Simulation summary

A neutral missing lead atom (v(Pb)) (site 1 of 3) in MgPb3O4 in P4mm (32-atom supercell, elemental reference states) was studied in DFT-PBE (remark: doubtful: it includes the strain energy of another functional's geometry), where its ΔEf equals 3.70 eV.

As measured, the (001) surface of Ag (Fm-3m) has a work function of 4.64 eV (fcc, single crystal, (001) face). Within DFT-PBEsol, the (001) facet of fcc Ag (6.1-Å-thick slab) is found to have a WF of 4.46 eV.

Within DFT-r2SCAN, HfZrTi2O8 in P2 is found to have a calculated largest energy gap near the Fermi level of 3.540 eV and a calculated occupied-unoccupied gap of 3.540 eV.

Experiment gives FeB (Pnma) a formation enthalpy of -72.8 kJ/mol, or -0.377 eV/atom (orthorhombic, 298 K). β-FeB in Pnma was studied in DFT (LDA) (remark: doubtful: it includes the strain energy of another functional's geometry), where its ΔHf equals -0.50 eV per atom.

The (010) facet of ordered Mg0.25Zn0.75O in Amm2 (7.9-Å-thick slab) was studied in CHGNet 0.3.0 (machine-learned potential), where its E_surf equals 2.10 J m⁻².

The (010) facet of YSc2N3 in Immm (9.4-Å-thick slab) was studied in DFT-HSE06, where its calculated band gap equals 1.18 eV.

ordered NiSe0.5Te0.5 in R3m was studied in PBE+D3(BJ), where its volume equals 18.6 Å^3/atom.

Within DFT-PBE, a neutral missing arsenic atom (v(As)) in CuAu-ordered In0.5Al0.5As (32-atom supercell at +2% (001) epitaxial strain) (remark: doubtful) is found to have a net μ_spin per cell of 0.391 μB and a maximum spin magnetic moment on a single atom of 0.033 μB.

Within DFT-PBE, the (110) facet of Cs2Ni3Se4 in Fmmm (8.1-Å-thick slab) is found to have a WF of 3.65 eV.

Within DFT (LDA), a neutral silicon interstitial (Si(i)) in ordered Sr0.75Ca0.25Si2 in R32 (24-atom supercell, elemental reference states) (remark: doubtful: it includes the strain energy of another functional's geometry) is found to have a ΔEf of 1.82 eV.

Within DFT-PBEsol, ordered Sn0.5Ge0.5O2 in P21/c is found to have a ΔHf of -1.60 eV per atom.

A neutral missing indium atom (v(In)) (next to 1 Ga and 3 Se) in In2Ga2S3Se in P3m1 (cell size N_atoms = 32) was studied in DFT-HSE06 (remark: doubtful: the moment doesn't fit the electron count, so bands are partly filled on this k-mesh), where its calculated occupied-unoccupied gap equals 0.000 eV, its net μ_spin per cell equals 1.454 μB and its maximum spin magnetic moment on a single atom equals 0.285 μB.

The (110) facet of B2 YIr in Pm-3m (9.6-Å-thick slab) was studied in DFT-r2SCAN (remark: doubtful), where its N(E) within ~0.2 eV of EF equals 0.475 states/eV per atom.

Within WC, a neutral magnesium interstitial (Mg(i)) in Mg2SnSiN4 in I-4 (cell size N_atoms = 32) is found to have a calculated largest energy gap near the Fermi level of 1.254 eV and a calculated occupied-unoccupied gap of 0.677 eV.

A neutral Na-on-Li antisite in LiNaAg2O2 in C2/c (24-atom cell, from the pure elements) was studied in DFT-PBE, where its ΔEf equals 0.69 eV.

SnPbSi2S6 in R3 was studied in DFT-PBEsol (remark: doubtful: the cell and its end members may not have kept one structure), where its excess enthalpy over a mechanical mixture of R3c PbSiS3 and R3c SnSiS3 equals 0.853 meV per atom.

Within DFT-PBE, a neutral missing zirconium atom (v(Zr)) (8-fold site) in ordered Zr0.75Ti0.25O2 in I-42m (cell size N_atoms = 24) (remark: doubtful) is found to have a net μ_spin per cell of 4 μB and a maximum spin magnetic moment on a single atom of 0.441 μB.

Within DFT-PBE, ordered Ge0.75Si0.25 in Pmm2 (-3% biaxial strain in the (100) plane ({110} of the parent cubic lattice)) is found to have a calculated occupied-unoccupied gap of 0.000 eV.

Within TPSS, a neutral missing silicon atom (v(Si)) (site 3 of 4) in Si6Ge5C in Cm (36-atom supercell, elemental reference states) (remark: doubtful: it includes the strain energy of another functional's geometry) is found to have a ΔEf of 1.33 eV.

Within DFT-r2SCAN, a (0001) thin film of Sb (film thickness ~7 Å) (remark: doubtful) is found to have a WF of 4.32 eV.

An atomically thin sheet of GeSb2Se4 in R3m (1-layer) was studied in DFT (LDA) (remark: doubtful), where its ionization potential equals 4.90 eV.

A neutral missing manganese atom (v(Mn)) in MnS in R-3m (cell size N_atoms = 28) was studied in DFT-PBEsol (remark: doubtful: the moment doesn't fit the electron count, so bands are partly filled on this k-mesh), where its net μ_spin per cell equals 4.167 μB and its maximum spin magnetic moment on a single atom equals 4.014 μB.

The (11-20) facet of FePd in R-3m (6.7-Å-thick slab) was studied in DFT (LDA) (remark: doubtful: it includes the strain energy of another functional's geometry), where its E_surf equals 2.38 J m⁻².

The (11-20) facet of AlCu in R-3m (7.0-Å-thick slab) was studied in DFT-PBE, where its E_surf equals 1.07 J m⁻².